According to r2SCAN+rVV10, Tl3CeU2Se6 (C2/m) has an electron effective mass m* of 22.00 m_e.
According to r2SCAN meta-GGA, Ca2TaN3 (Cmc21) has a shortest Ta–N bond length of 1.88 Å and a shortest Ca–N bond length of 2.37 Å.